Calculated properties

Compound & Case & Method & Remark & Isotropic hyperfine parameter a for ²⁷Al [MHz] & ²⁷Al dipolar hyperfine coupling b (A$_{∥}$ = a$_{iso}$ + 2b) [MHz] \\
\hline
w-aluminium nitride & pair made of a B-on-Al substitution and interstitial H, charge 0, spin 1/2, about Cs symmetry, nucleus: Al with 4 N at 1.89 to 1.93 Å, 3.13 Å from the atom with the most spin, mean of 2 alike & PBEsol on HSE06 geometries & this charge is never the stable one; the isotropic part lacks core polarization & 22.8 & 1.40 \\